{"compound": "ordered Al0.5In1.5Ge2O7", "space_group": "#166", "method": "PBEsol", "remark": "doubtful: the cell and its end members may not have kept one structure", "energy of mixing from In2Ge2O7 and Al2Ge2O7 in the Fd-3m structure [meV/atom]": -5.090}